Computed values

optB88-vdW predicts that LiZrCu4 [F-43m] (under +4.5% shear between [110] and [001]) has an average DOS within approximately ±0.2 eV of the Fermi level of 0.591 states/eV per atom, an energy difference ΔE with respect to the unstrained lattice of 5.197 meV/atom and a shear stress of 2.563 GPa. PET-MAD-S 1.6 (machine-learned potential) predicts that BaCaAg2As2 [P-3m1] has an incompressibility of 54 GPa. PET-OMat-S (machine-learned potential) predicts that ordered Ge0.625Si0.375 [Cm] (-1% isotropic strain within the (010) plane) has a cell volume per atom of 22.0 A^3/atom. DFT-r2SCAN predicts that Rb2SrCd2S4 [C2/m] has an electron effective mass m* of 0.30 m_e.